Computed values

Crystal; Symmetry; Case; Functional; Surface energy [J m-2]
Ni5Cu4(001); I4/mmm; film thickness 3.5 Å; DFT-PBEsol; 2.28